First-principles data

Formula & Symmetry & Case & Functional & Remark & Result \\
\hline
polar Pca2₁ phase of HfO$_2$ with 3.12 cat.% Ca and compensating vacancies on 1.56% of O sites & - & clamped to the polar phase's (111) plane at -2% biaxial strain, in its own lowest orientation, one quasi-random Hf31CaO63 cell & HSE06 on r²SCAN+rVV10 geometries & not checked against measurements & highest occupied level relative to that of the polar Pca2_1 film, aligned at the anions 0.00 eV; anion-aligned conduction band edge, with the polar Pca21 film's conduction band edge as zero 0.00 eV \\
reaction Ni(CH2CHCH2)Cp(g) + 3 SiH2I2(g) → NiSi2(s) + CpH(g) + CH3CHCH2(g) + SiI2(g) + 4 HI(g) & - & - & ωB97M-V with measured sublimation enthalpies and rev-vdW-DF2's formation energy of the solid & this method missed its lab check & heat of reaction at 298 K (ΔH) 1.04 eV \\
Si(100)-(2×1), with one H on each dimer atom, carrying the product of MoO2Br2 → MoOBr2(H)* + O* (with what it took from the surface in brackets) & - & reaction MoHOBr2* + H2 → MoH2OBr* + HBr, 1.18 nm² cell & rev-vdW-DF2//r²SCAN+rVV10 & not checked against measurements & ΔE‡ (from the adsorbed state) 0.92 eV; ΔE‡ relative to the separated reactants 0.86 eV; ΔE$_{rxn}$ (separated reactants → adsorbed products) 0.50 eV; ΔE$_r$ for non-interacting reactants going to non-interacting products 0.75 eV; byproduct desorption energy, E$_{des}$ 0.25 eV \\
SiI$_3$ transfer from adsorbed cyclo[CH(SiI$_3$)CHCHCHCH] to the Si-terminated PtSi(011) surface (indexed with b < a < c) to leave adsorbed Cp & - & - & optB88-vdW//rev-vdW-DF2 & not checked against measurements; a pose with a barely broken bond is lower & reaction energy at infinite separation of the adsorbed species -0.09 eV \\
OH-terminated 4H-SiC(0001) (one OH per surface Si atom) & - & Hf atom (bonded to 4 Br, and to 3 O of the surface) of intact adsorbed HfBr4, coverage 1.02 per nm² & HSE06 ΔSCF on r²SCAN+rVV10 geometries & not checked against measurements; an idealized termination; less sure for a transition metal in a compound & Hf 4f7/2 CLS relative to Hf coordinated to 4 Br in an isolated HfBr$_4$ molecule -2.06 eV \\
the gas-phase reaction BiH2(SH) → BiH2 + SH & - & - & a collision-limit estimate on r²SCAN-D4//PBE0-D3(BJ) & not checked against measurements & log₁₀ of the upper-bound high-pressure-limit rate coefficient in s⁻¹ at 200 °C -7.6; log₁₀ of the upper-bound high-pressure-limit rate coefficient in s⁻¹ at 300 °C -3.3; log₁₀ of the upper-bound high-pressure-limit rate coefficient in s⁻¹ at 400 °C -0.4 \\
a-Ga$_2$O$_3$ & - & O atom (bonded to 3 Ga; 3.57 Å from the defect) at an O vacancy (charge +2; the missing O was bonded to 3 Ga; nearest metals Ga at 2.3 Å, Ga at 2.4 Å, Ga at 2.7 Å, Ga at 3.0 Å and Ga at 3.3 Å) & LAK on r²SCAN geometries & such values missed their lab check; a learned potential made the glass & nuclear quadrupole coupling constant C_Q of ¹⁷O 5.78 MHz \\
surface dissociation step CH$_3$C(CH)CH$_2$* + * → CH$_2$C(CH)CH$_2$* + H* on Al/Rh-terminated RhAl(110) & - & - & harmonic transition-state theory on rev-vdW-DF2 & this method missed its lab check on barriers & log10 of the forward rate constant in s⁻¹ at 200 °C 4.7; log10 of the forward rate constant in s⁻¹ at 300 °C 6.1; log10 of the forward rate constant in s⁻¹ at 400 °C 7.0; log10(k$_{rev}$/s⁻¹) at 300 °C, per site at unit coverages 8.7 \\
monoclinic ordered Hf$_{0.5}$Zr$_{0.5}$O$_2$ & Pc & oxygen divacancy (V$_\text{O}$–V$_\text{O}$), polar orthorhombic phase, Hf and Zr in alternate (001) planes, charge +1, spin 1/2, on the O site with 1 Hf and 2 Zr at a mean 2.11 Å and the O site with 2 Hf and 2 Zr at a mean 2.19 Å, about C1 symmetry, nucleus: Zr with 6 O at 2.10 to 2.21 Å, with the most spin & HSE06 & the isotropic part lacks core polarization & ⁹¹Zr anisotropic hyperfine coupling constant b (A∥ = a + 2b) -14.4 MHz \\
amorphous In-Ga-Zn oxide (In:Ga:Zn = 3:1:2) & - & O atom (bonded to 2 In, 1 Ga and 1 Zn at 1.85 to 2.37 Å), defect-free, quenched sample 5 & LAK on r²SCAN geometries & such values missed their lab check; a learned potential made the glass & nuclear quadrupole coupling constant C_Q of ¹⁷O -3.36 MHz \\
interstitial hydrogen near the interface between amorphous HfO$_2$ and the underlying amorphous InGaZnO$_4$ & - & 5.2 Å into the amorphous HfO2 from interface 1, bonded to 1 O at charge +1, bonded to 2 Hf at charge -1 & HSE06 & one site in one model; one charge is only metastable; not converged with the cell's size; this method missed its lab check; includes rebonding & mass-weighted distortion ΔQ (+1/-1) 11.8 amu^½ Å \\
the second intermediate in the aqueous cleavage of the Ge-Cl bond of Ge(OH)3-Cl by OH⁻ & - & 3 further explicit waters, etchant at 1 mol/L, associative path; at this point: adduct & B3LYP-D4/C-PCM & - & germanium–chlorine separation along the bond to the leaving group 2.366 Å \\
gas-phase dissociation SiMe2Cl → SiMeCl + CH3 & - & - & B2GP-PLYP-D3(BJ)//ωB97X-D3(BJ) & not checked against measurements & bond dissociation energy at 0 K 2.40 eV \\
fluorinated m-HfO$_2$(-111) slab with 18.3 F atoms per nm² of surface & - & intact adsorbed pyridine, coverage 0.76 per nm² & r²SCAN on r²SCAN+rVV10 geometries & the surface is metastable, as it has a lower form; a bond of the surface opens & adsorption-induced vacuum level shift ΔE$_{vac}$ (relative to the surface without adsorbate) -1.06 eV \\
pristine TiN(100) & - & MoO2Cl2 adsorbed on a full inhibitor layer of hexanethiol (bound by HexSH → C6H13S* + ½ H2; 5.6 per nm²), 1.78 nm² cell, gas at 10 Pa & transition-state theory on r²SCAN+rVV10 & not checked against measurements; its electronic state is in doubt; with estimated vibrations & lg θ$_{eq}$ for molecular adsorption at 400 °C, with no reactions considered -10.6 \\
cubic C & Fd-3m & Fe interstitial defect (Fe$_\text{i}$), charge +1, 1 unpaired electron, no free-carrier scattering, 1e20 defects/cm³, 300 K, relaxation-time approximation & HSE06 (partly with r²SCAN force constants) + T-matrix and Boltzmann transport & the same calculation in r2SCAN missed its lab check on dopants that give free carriers; leaves out scattering by the defect's spin or reorientation; from a small supercell, whose images affect the defect strongly & upper cutoff frequency for 50% of the cumulative phonon thermal conductivity 3.3 THz; phonon MFP Λ at κ$_{cum}$/κ$_L$ = 50% 1500 nm \\
tetragonal TaAs & I4$_1$md & suspended (112)-oriented film, 1.12 nm in thickness,, 10 atomic layers, unlike faces with the top one Ta-terminated, 300 K, current along [1-10] & PBEsol + non-self-consistent spin-orbit coupling on rescaled r²SCAN geometries & not checked against measurements; functionals differ widely on its moments & ballistic conductance per width G/W at -0.2 eV relative to the Fermi level 2.50 G₀/nm; ballistic conductance per width G/W at -0.1 eV relative to the Fermi level 3.71 G₀/nm; ballistic conductance per width G/W at +0.1 eV relative to the Fermi level 2.64 G₀/nm; ballistic conductance per width G/W at +0.2 eV relative to the Fermi level 1.90 G₀/nm \\
NH$_2$/NH$_3$-terminated AlN(0001), with NH$_2$ on 3/4 and NH$_3$ on 1/4 of the topmost Al atoms & - & dichlorobis(cyclopentadienyl)hafnium adsorbed, 1.00 nm² cell & rev-vdW-DF2//r²SCAN+rVV10 & not checked against measurements; the polar slab has an unscreened field & adsorption energy for molecular (undissociated) adsorption, negative if favorable -0.64 eV \\
isolated neutral Te–Os diatomic system & - & lowest electronic state found, head-on collision, by centre-of-mass energy & scalar-relativistic ωB97M-V & not checked against measurements; lacks spin-orbit coupling, which matters here & closest-approach distance at 1 eV 1.959 Å; closest-approach distance at 3 eV 1.887 Å; closest-approach distance at 10 eV 1.733 Å; closest-approach distance at 30 eV 1.528 Å; closest-approach distance at 100 eV 1.264 Å \\
the gas-phase protolysis MoCp(CO)2(NO) + HCOOH → Mo(HCOO)(CO)2(NO) + CpH & - & - & ωB97X-D3(BJ) & - & length of the newly formed Mo–O bond in the first product 2.19 Å; BO_Mayer(Mo–O) of the new bond in product 1 0.82; Hirshfeld atomic charge of molybdenum in product 1 0.52 e; length of the new hydrogen–carbon bond in the second reaction product 1.11 Å; Mayer bond order between the newly bonded H and C atoms in the second product 0.92 \\
rutile TiO2 & - & (100) film clamped to the lattice of IrO2, space group Pnn2, the ideal rutile cell's axes & PBEsol & not checked against measurements; the cell is polar, so this may be a frozen ferroelectric's response; undoped rutile TiO2 comes out much too soft & polarization estimated from nominal ionic charges 47.0 μC/cm² \\
cubic RuSi & Pm-3m & H diffusing interstitially, no tunneling, under 1 bar of H2, as if the solution stayed dilute and no compound formed & RPBE + harmonic transition-state theory on rescaled r²SCAN geometries and vibrations & not checked against measurements; rough, as the barrier is comparable to kT & log10 P (permeability in atoms/m/s, T = 100 °C) -7.7; log10 P (permeability in atoms/m/s, T = 400 °C) 4.4; log10 P (permeability in atoms/m/s, T = 800 °C) 10.0 \\
bare β-Si3N4(0001) & - & O atom (bonded to 2 Si of the surface) of reacted O3 (split into O (on Si) and O2 (on N and Si)), coverage 0.67 per nm² & r²SCAN ΔSCF on r²SCAN+rVV10 geometries & its lab check passed, but had no case like this; the surface is metastable, as it has a lower form; other products may be lower & O 1s XPS peak position on a binding-energy scale zeroed at the adsorbate-free surface's vacuum level and calibrated with one measured line 537.27 eV \\
gallium zinc oxide (amorphous, 1 Ga per 2 Zn) & - & O atom (bonded to 1 Ga and 3 Zn; 3.83 Å from the defect) at interstitial H (charge +1; as a hydroxyl; nearest metals Ga at 2.4 Å, Zn at 2.4 Å, Zn at 2.4 Å, Zn at 2.7 Å and Zn at 2.9 Å) & HSE06 on r²SCAN geometries & such values missed their lab check; a learned potential made the glass; includes a lasting rearrangement of the glass & nuclear quadrupole coupling constant C_Q of ¹⁷O -2.94 MHz \\